Q: What does HSE06 on r2SCAN geometries give for an O vacancy holding one H (charge 0; with one electron trapped on metals) in non-crystalline InGaZnO$_{4}$ (remark: not checked against measurements; a learned potential made the glass; such forms are almost never the stable ones; most sites may ionize in a larger cell; some sites aren't minima in HSE06; some sites ionize in HSE06)?
A: The rms width of the whole ESR spectrum from In, Ga and H hyperfine splittings (mean of 16 sites) is 425.7 mT, the second-moment width √M$_{2}$ of the whole EPR spectrum from In, Ga and H hyperfine couplings (lowest of 16 sites) is 38.4 mT, the standard deviation σ of the entire electron paramagnetic resonance spectrum due to indium, gallium and hydrogen hyperfine splittings, largest of 16 sites is 818.8 mT and the 1σ spread among 16 sites in the standard deviation of the whole electron spin resonance pattern due to indium, gallium and hydrogen hyperfine splittings is 277.7 mT.

Q: What does LAK on r2SCAN geometries give for an O vacancy holding one H (charge 0; as H on metal; the missing O was bonded to 1 In and 2 Zn; nearest metals Zn at 1.8 Å, Zn at 2.2 Å, Zn at 2.8 Å, In at 3.0 Å and Zn at 3.3 Å) in amorphous InGaZnO_x (In/Ga/Zn molar ratio 1/1/2) (remark: not checked against measurements; a learned potential made the glass; it may ionize in a larger cell; this form is never the stable one in HSE06)?
A: The standard deviation of the complete electron paramagnetic resonance line shape from hyperfine coupling to indium, gallium and hydrogen nuclei is 283.8 mT, the rms width of the whole ESR spectrum from In, Ga and H hyperfine coupling with the dominant nucleus omitted is 98.3 mT and the normalized participation ratio of the spin density (~160-atom cell) is 0.055.

Task: estimate the LAK on r2SCAN geometries result for an O vacancy holding one H (charge 0; as H on metal; the missing O was bonded to 3 Ga; nearest metals Ga at 1.8 Å, Ga at 2.0 Å, Ga at 2.1 Å, Ga at 3.2 Å and Ga at 3.4 Å) in non-crystalline Ga$_{2}$O$_{3}$ (remark: not checked against measurements; a learned potential made the glass; this form is never the stable one in HSE06).
Answer: standard deviation of the complete electron paramagnetic resonance line shape from hyperfine coupling to indium, gallium and hydrogen nuclei 86.0 mT, rms width of the whole ESR spectrum from In, Ga and H hyperfine coupling with the dominant nucleus omitted 21.0 mT and normalized participation ratio of the spin density (~180-atom cell) 0.032